Simulation summary

ordered NiSi0.25Ge0.75 (Pm, #6), +3.6% shear strain between [001] and [010] / PBEsol / density of states within about 0.2 eV of the Fermi level: 0.285 states/eV per atom / energy relative to the unstrained cell: 4.706 meV/atom / shear stress: 3.249 GPa
In-Pb compound In2Pb (Fm-3m, #225) / PBEsol / volume: 31.8 Å³/atom
Heusler TiNi2In / r2SCAN / density: 8.310 g/cm³ / mean distance to the nearest neighbour: 2.629 Å / lattice constant a: 6.072 Å / mean distance from the In site to its 8 nearest neighbours: 2.629 Å [expt.: a = 6.099 Å (Cu2MnAl type)]
Li-Sm-Nd compound Li2SmNd (Fm-3m, #225) / PET-OMat-S (machine-learned potential) / volume: 27.6 Å³/atom